Calculated properties

[DFT (r2SCAN)] monoclinic AsN₉ in P2₁/c: ρ_calc = 2.26 g/cm^3, E_hull (compound itself excluded from the hull) = 698 meV per atom, cohesive energy per atom = 3.91 eV per atom
[DFT (r2SCAN)] cubic Ta₃Zr₃N in Fd-3m: ρ_calc = 10.97 g/cm^3, E_hull (compound itself excluded from the hull) = 85 meV per atom, cohesive energy per atom = 7.04 eV per atom, electronic DOS g(EF) = 0.96 per eV per atom
[DFT (r2SCAN)] orthorhombic Ru₃Co in Cmmm: ρ_calc = 11.64 g/cm^3, E_hull (compound itself excluded from the hull) = 249 meV per atom, cohesive energy per atom = 5.66 eV per atom, electronic DOS g(EF) = 0.94 per eV per atom
[DFT (r2SCAN)] hexagonal In₃CuZr₅ in P-62m: ρ_calc = 7.43 g/cm^3, E_hull (compound itself excluded from the hull) = 35 meV per atom, cohesive energy per atom = 4.72 eV per atom, electronic DOS g(EF) = 0.82 per eV per atom
[r²SCAN+rVV10] Cd3MnTe4 in Pmm2: ρ_calc = 5.57 g/cm^3, E_hull (compound itself excluded from the hull) = 9 meV per atom, cohesive energy per atom = 2.70 eV per atom
[r²SCAN+rVV10] monoclinic AgBSe₂ in Cc: ρ_calc = 6.13 g/cm^3, E_hull (compound itself excluded from the hull) = 45 meV per atom, cohesive energy per atom = 3.85 eV per atom
[DFT (r2SCAN)] L12 InMg₃ in Pm-3m: ρ_calc = 3.52 g/cm^3, E_hull (compound itself excluded from the hull) = -8 meV per atom, cohesive energy per atom = 2.00 eV per atom, electronic DOS g(EF) = 0.37 per eV per atom
[DFT (r2SCAN)] monoclinic Pd₃Te₄ in C2/m: ρ_calc = 8.33 g/cm^3, E_hull (compound itself excluded from the hull) = 12 meV per atom, cohesive energy per atom = 3.40 eV per atom, electronic DOS g(EF) = 0.44 per eV per atom
[r²SCAN+rVV10] monoclinic ZnTeO₄ in P2/c: ρ_calc = 6.45 g/cm^3, E_hull (compound itself excluded from the hull) = -24 meV per atom, cohesive energy per atom = 3.92 eV per atom
[r²SCAN+rVV10] otavite (CdCO₃): ρ_calc = 5.05 g/cm^3, E_hull (compound itself excluded from the hull) = -192 meV per atom, cohesive energy per atom = 5.06 eV per atom; vs measured: density 5.024 g/cm³ (otavite, from X-ray cell)
[DFT (r2SCAN)] Mo2CrB2 in P4/mbm: ρ_calc = 8.34 g/cm^3, E_hull (compound itself excluded from the hull) = -8 meV per atom, cohesive energy per atom = 5.85 eV per atom, electronic DOS g(EF) = 0.50 per eV per atom
[optB86b-vdW] tetragonal BiLa₂N in P4/nmm: ρ_calc = 7.63 g/cm^3, E_hull (compound itself excluded from the hull) = -46 meV per atom, electronic DOS g(EF) = 0.12 per eV per atom
[r²SCAN+rVV10] tetragonal Ga₅CuTe₈ in P-42m: ρ_calc = 5.72 g/cm^3, E_hull (compound itself excluded from the hull) = 7 meV per atom, cohesive energy per atom = 3.17 eV per atom
[r²SCAN+rVV10] monoclinic Be₂MgSe₃ in Cc: ρ_calc = 3.91 g/cm^3, E_hull (compound itself excluded from the hull) = 53 meV per atom, cohesive energy per atom = 4.01 eV per atom
[DFT (r2SCAN)] LuAlO3 in Pnma: ρ_calc = 8.37 g/cm^3, E_hull (compound itself excluded from the hull) = 8 meV per atom, cohesive energy per atom = 6.90 eV per atom; vs measured: density 8.4 g/cm³ (298 K, Ce-activated)
[r²SCAN+rVV10] tetragonal Sn₂HgMgAs₄ in I-4: ρ_calc = 5.71 g/cm^3, E_hull (compound itself excluded from the hull) = 13 meV per atom, cohesive energy per atom = 2.93 eV per atom
[DFT (r2SCAN)] NaGaO2 in Pna21: ρ_calc = 3.95 g/cm^3, E_hull (compound itself excluded from the hull) = -118 meV per atom, cohesive energy per atom = 4.46 eV per atom; vs measured: density 3.91 g/cm³ (β-NaFeO2 type)
[rev-vdW-DF2] W2N in P63/mmc: ρ_calc = 17.38 g/cm^3, E_hull (compound itself excluded from the hull) = 41 meV per atom, electronic DOS g(EF) = 0.62 per eV per atom; vs measured: W2N (cubic, Fm-3m): density 17.8 g/cm³ (298 K)
[DFT (PBEsol)] cubic ZnTi₃O in Pm-3m: ρ_calc = 5.64 g/cm^3, E_hull (compound itself excluded from the hull) = 50 meV per atom, electronic DOS g(EF) = 1.06 per eV per atom
[r²SCAN+rVV10] tetragonal WTa₈ in I4/mmm: ρ_calc = 17.10 g/cm^3, E_hull (compound itself excluded from the hull) = 9 meV per atom, cohesive energy per atom = 8.37 eV per atom, electronic DOS g(EF) = 1.08 per eV per atom
[DFT (r2SCAN)] tetragonal YTlTe₄ in P4/nbm: ρ_calc = 6.57 g/cm^3, E_hull (compound itself excluded from the hull) = 17 meV per atom, cohesive energy per atom = 3.37 eV per atom
[DFT (r2SCAN)] rhombohedral GaCo₄Fe₃ in R-3m: ρ_calc = 8.59 g/cm^3, E_hull (compound itself excluded from the hull) = -3 meV per atom, cohesive energy per atom = 4.70 eV per atom, electronic DOS g(EF) = 0.15 per eV per atom
[r²SCAN+U] orthorhombic BaCuVO₇P in Pnma: ρ_calc = 4.44 g/cm^3, E_hull (compound itself excluded from the hull) = 24 meV per atom
[DFT (r2SCAN)] orthorhombic Sn₆Fe₆Tb in Cmcm: ρ_calc = 8.80 g/cm^3, E_hull (compound itself excluded from the hull) = 70 meV per atom, electronic DOS g(EF) = 0.36 per eV per atom
[DFT (r2SCAN)] LaPtSi2 in Cmcm: ρ_calc = 8.22 g/cm^3, E_hull (compound itself excluded from the hull) = -23 meV per atom, electronic DOS g(EF) = 0.33 per eV per atom
[r²SCAN+rVV10] cubic CsSbO₃ in Fd-3m: ρ_calc = 6.38 g/cm^3, E_hull (compound itself excluded from the hull) = 100 meV per atom, cohesive energy per atom = 4.09 eV per atom
[DFT (r2SCAN)] alpha-PbO2-type GeO₂ in Pbcn: ρ_calc = 6.31 g/cm^3, E_hull (compound itself excluded from the hull) = 36 meV per atom, cohesive energy per atom = 4.93 eV per atom; vs measured: GeO2 (phase not stated): cohesive energy 5.01 eV per atom (heats of formation); GeO2 (α): density 6.239 g/cm³
[hybrid DFT (HSE06)] tetragonal CrTbO₄ in I4₁/amd: ρ_calc = 5.74 g/cm^3, E_hull (compound itself excluded from the hull) = -17 meV per atom
[DFT (r2SCAN)] monoclinic CsAsCl₄ in P2₁: ρ_calc = 2.87 g/cm^3, E_hull (compound itself excluded from the hull) = 45 meV per atom, cohesive energy per atom = 2.77 eV per atom
[rev-vdW-DF2] rhombohedral Al₂ScCON in R-3m: ρ_calc = 3.48 g/cm^3, E_hull (compound itself excluded from the hull) = 19 meV per atom
[DFT (r2SCAN)] Rh3In in P63/mmc: ρ_calc = 11.64 g/cm^3, E_hull (compound itself excluded from the hull) = 56 meV per atom, cohesive energy per atom = 4.88 eV per atom, electronic DOS g(EF) = 0.62 per eV per atom
[DFT (r2SCAN)] triclinic Sr₂Sc₂B₄O₁₁ in P-1: ρ_calc = 3.65 g/cm^3, E_hull (compound itself excluded from the hull) = 0 meV per atom, cohesive energy per atom = 6.73 eV per atom